With HSE06 on r²SCAN geometries, we obtain for an O atom (bonded to 2 In and 2 Zn; 2.87 Å from the defect) at an O vacancy (charge 0; the missing O was bonded to 1 In and 3 Zn; nearest metals Zn at 1.7 Å, In at 2.4 Å, Zn at 2.4 Å, Zn at 2.7 Å and Zn at 3.0 Å) in amorphous In-Zn-O with In:Zn = 1:2 (remark: such values missed their lab check; a learned potential made the glass) a ¹⁷O QCC (C_Q) of -1.77 MHz.